Simulation summary

Within r2SCAN+SOC, the (110) surface of TiRuIrAl in F-43m (8.5 Å film) is found to have a surface energy of 2.80 J m⁻².

a (100)-oriented CaNiAgGe surface in P4/nmm, #129 (t_film = 3.9 Å) was studied in r2SCAN, where its surface energy equals 0.99 J m⁻².

Within r2SCAN+SOC, a (11-20)-oriented Y2SnC surface in P6_3/mmc, #194 (t_film = 9.0 Å) is found to have a surface energy of 1.26 J m⁻².

The (101) face of Ag2HgI4 (silver mercuric iodide) in I-42m, #121 (t_film = 22.6 Å) was studied in HSE06, where its surface energy equals 0.07 J m⁻².

The (11-20) surface of InSnBr3 in R-3 (7.8 Å film) was studied in HSE06 (remark: doubtful: it includes the strain energy of another functional's geometry), where its surface energy equals 0.05 J m⁻².

a (11-20)-oriented Ba4N2HBr surface in R-3m, #166 (t_film = 6.0 Å) was studied in PET-OMAD-S (machine-learned potential), where its surface energy equals 0.54 J m⁻².

The (100) surface of LaPdSb2 in P4/nmm (4.5 Å film) was studied in r2SCAN (remark: doubtful: it includes the strain energy of another functional's geometry), where its surface energy equals 0.75 J m⁻².

a (100)-oriented Zr2PdSi2 surface in Immm, #71 (t_film = 3.8 Å) was studied in r2SCAN+SOC (remark: doubtful: it includes the strain energy of another functional's geometry), where its surface energy equals 2.19 J m⁻².

a (110)-oriented rutile magnesium difluoride surface (t_film = 9.8 Å) was studied in r2SCAN, where its surface energy equals 0.79 J m⁻².

Within r2SCAN+SOC, a (11-20)-oriented Ba3SnN surface in P6_3/mmc, #194 (t_film = 15.1 Å) (remark: doubtful: it includes the strain energy of another functional's geometry) is found to have a surface energy of 0.50 J m⁻².

The (001) face of CrB4 (chromium tetraboride) in Pnnm, #58 (t_film = 5.7 Å) was studied in LDA (remark: doubtful: it includes the strain energy of another functional's geometry), where its surface energy equals 3.54 J m⁻².

Within r2SCAN, a (10-11)-oriented Na2ThAs2 surface in P-3m1, #164 (t_film = 13.7 Å) is found to have a surface energy of 1.44 J m⁻².